Computed values

Within PET-OMat-S (machine-learned potential), Mn₅PtNi₂ (I4/mmm) is found to have a wavenumber of the lowest-lying optical phonon at the Brillouin zone centre (negative if imaginary) of 113.5 cm-1.
Within PBEsol, scandium niobate (ScNbO₄) (Cmmm) (+1.6% axial strain along [100] at fixed cross-section) is found to have a wavenumber of the lowest-lying optical phonon at the Brillouin zone centre (negative if imaginary) of -99.63 cm-1, a mean clamped-ion dielectric constant of 5.863 and an orientationally averaged refractive index in the long-wavelength limit of 2.421.
Within r2SCAN, Ba2CaWO6 (Fm-3m) is found to have a wavenumber of the lowest-lying optical phonon at the Brillouin zone centre (negative if imaginary) of -81.83 cm-1.
Be₂ZnSSe₂ (Cmc2₁) was studied in PET-MAD-S 1.6 (machine-learned potential), where its wavenumber of the lowest-lying optical phonon at the Brillouin zone centre (negative if imaginary) equals 84.21 cm-1.
Within PET-OMat-S (machine-learned potential), LaZn2In (Pmma) is found to have a wavenumber of the lowest-lying optical phonon at the Brillouin zone centre (negative if imaginary) of 44.62 cm-1.
Ta₂NbVO₁₀ (Cm) was studied in PET-OMat-S (machine-learned potential), where its wavenumber of the lowest-lying optical phonon at the Brillouin zone centre (negative if imaginary) equals -230.4 cm-1.
Cd₃BeSSe₃ (P3m1) was studied in PET-MAD-S 1.6 (machine-learned potential), where its wavenumber of the lowest-lying optical phonon at the Brillouin zone centre (negative if imaginary) equals 26.81 cm-1.
Within SevenNet-l3i5 (machine-learned potential), Co₇CuN₂ (P4/mmm) is found to have a wavenumber of the lowest-lying optical phonon at the Brillouin zone centre (negative if imaginary) of 80.99 cm-1.
Within PET-OMAD-S+D3(BJ) (machine-learned potential), In₂Al₄As₃Sb₃ (P3m1) is found to have a wavenumber of the lowest-lying optical phonon at the Brillouin zone centre (negative if imaginary) of 26.80 cm-1.
AlB2-type niobium diboride was studied in PBEsol, where its wavenumber of the lowest-lying optical phonon at the Brillouin zone centre (negative if imaginary) equals 437.8 cm-1.
Sc₂FeTl₄Sn₂ (I4/mmm) was studied in PBEsol, where its wavenumber of the lowest-lying optical phonon at the Brillouin zone centre (negative if imaginary) equals 24.43 cm-1.
Cs₃NbO₂S₂ (Imm2) was studied in PET-MAD-S 1.6 (machine-learned potential) (remark: doubtful: it relaxed to a cell whose proportions differ from the given one's by over 8%), where its wavenumber of the lowest-lying optical phonon at the Brillouin zone centre (negative if imaginary) equals -39.94 cm-1.
Within PET-OMat-S (machine-learned potential), Mn5CoNi (R3m) is found to have a wavenumber of the lowest-lying optical phonon at the Brillouin zone centre (negative if imaginary) of 63.35 cm-1.
Within PET-OMat-S (machine-learned potential), Ba₂PdAu₃Ga₄ (P4̄m2) is found to have a wavenumber of the lowest-lying optical phonon at the Brillouin zone centre (negative if imaginary) of -27.16 cm-1.
BAl3SbAs3 (P3m1) was studied in PBEsol, where its wavenumber of the lowest-lying optical phonon at the Brillouin zone centre (negative if imaginary) equals 44.51 cm-1.
Within MEAM (force field), MoPt₄ (I4/m) is found to have a wavenumber of the lowest-lying optical phonon at the Brillouin zone centre (negative if imaginary) of 106.6 cm-1.
NbRuCo₄ (F4̄3m) was studied in MACE-MPA-0 (machine-learned potential), where its wavenumber of the lowest-lying optical phonon at the Brillouin zone centre (negative if imaginary) equals 91.12 cm-1.
ordered Au₂Te₀.₅Se₂.₅ (I4/m) was studied in MACE-MPA-0 (machine-learned potential), where its wavenumber of the lowest-lying optical phonon at the Brillouin zone centre (negative if imaginary) equals 26.25 cm-1.
YSc₂SnC (P4/mmm) was studied in vdW-DF2, where its wavenumber of the lowest-lying optical phonon at the Brillouin zone centre (negative if imaginary) equals 84.56 cm-1.
Within PET-OMat-S (machine-learned potential), PtFe4Ni3 (C2) is found to have a wavenumber of the lowest-lying optical phonon at the Brillouin zone centre (negative if imaginary) of 99.21 cm-1.
Within MACE-MPA-0 (machine-learned potential), AlGa3Te6 (R-3) is found to have a wavenumber of the lowest-lying optical phonon at the Brillouin zone centre (negative if imaginary) of 38.16 cm-1.
Ti₂RuNiBi₂ (I4̄2d) was studied in SevenNet-0 (machine-learned potential), where its wavenumber of the lowest-lying optical phonon at the Brillouin zone centre (negative if imaginary) equals 40.65 cm-1.
Within PET-MAD-S 1.6 (machine-learned potential), Sr2Ir2Al7Cd (P2/m) is found to have a wavenumber of the lowest-lying optical phonon at the Brillouin zone centre (negative if imaginary) of 57.10 cm-1.
Within PBEsol, CoPtSi₄ (P4/mmm) is found to have a wavenumber of the lowest-lying optical phonon at the Brillouin zone centre (negative if imaginary) of 133.6 cm-1.
CoCu₆Al₇ (P2/m) was studied in PBEsol, where its wavenumber of the lowest-lying optical phonon at the Brillouin zone centre (negative if imaginary) equals 64.27 cm-1.
Ga₂AlB₂N₅ (R3m) was studied in PET-MAD-S 1.6 (machine-learned potential), where its wavenumber of the lowest-lying optical phonon at the Brillouin zone centre (negative if imaginary) equals 100.2 cm-1.
Zr6Co4Si3Ge3 (Amm2) was studied in SevenNet-0 (machine-learned potential), where its wavenumber of the lowest-lying optical phonon at the Brillouin zone centre (negative if imaginary) equals 60.05 cm-1.
MgZn₅Se₂Te₄ (P3m1) was studied in PBEsol, where its wavenumber of the lowest-lying optical phonon at the Brillouin zone centre (negative if imaginary) equals 22.45 cm-1.
Within PET-OMat-S (machine-learned potential), Co₂Ni₃ (I4/mmm) is found to have a wavenumber of the lowest-lying optical phonon at the Brillouin zone centre (negative if imaginary) of 124.5 cm-1.
Within PET-OMAD-S (machine-learned potential), BeAsP (Pna21) is found to have a wavenumber of the lowest-lying optical phonon at the Brillouin zone centre (negative if imaginary) of 87.52 cm-1.
Within PBEsol, NaPb₄Ta₃O₁₂ (Im3̄m) is found to have a wavenumber of the lowest-lying optical phonon at the Brillouin zone centre (negative if imaginary) of -215.5 cm-1, a mean clamped-ion dielectric constant of 6.874, an orientationally averaged refractive index in the long-wavelength limit of 2.622 and a birefringence Δn (ne − no) of 0.000.
lithium hexafluoroplumbate (Li₂PbF₆) (P3̄1m) was studied in SevenNet-0 (machine-learned potential), where its wavenumber of the lowest-lying optical phonon at the Brillouin zone centre (negative if imaginary) equals 132.3 cm-1.